Calculated properties

compound, case, functional, remark, ΔE_seg of the lowest-energy segregation site vs. the most stable bulk Al site (negative = favourable) [eV]
Cu at the Σ11 (113)[1-10] symmetric tilt grain boundary in fcc Al, solute coverage 1.08 atoms/nm², DFT (PBEsol), the same calculation in r2SCAN missed its lab check, -0.06